We ran r2SCAN+rVV10 on Cs3CaGe2Cl9 (P-3m1, trigonal) and found that its electron effective mass for density of states calculations is 0.64 m0, its effective DOS N_c (T = 300 K) is 1.3e+19 cm^-3, its energy separation to the next conduction band is 0.10 eV, its effective mass (holes) is 0.62 m0, its valence band DOS mass is 0.58 m0 and its effective density of states at the valence band edge at 300 K is 1.1e+19 cm^-3.
When ZnHfO3 (R-3c, rhombohedral) is calculated with HSE06 hybrid DFT, the calculated smallest valence-to-conduction band separation at the same k-point is 5.27 eV, the calculated band gap with SOC is 5.24 eV and the calculated minimum direct band gap with spin-orbit coupling is 5.24 eV.
We ran r2SCAN meta-GGA on TiNi9Sb2 (P4/mmm, tetragonal) and found that its smallest nickel–nickel separation d_min is 2.52 Å, its d_NN(Ti–Ni) is 2.52 Å and its d_NN(Ni–Sb) is 2.59 Å.
We ran r2SCAN meta-GGA on NiPtGa (C2/m, monoclinic) and found that its bulk modulus K is 204 GPa.